Computed values

[RPBE//rev-vdW-DF2] reaction MoO(OH)Br2* + H* → MoOBr2* + H2O* on the Mo(321) surface (remark: this method puts whole depositions too far uphill; a pose with a barely broken bond is lower): reaction energy at infinite separation of the adsorbed species = 1.06 eV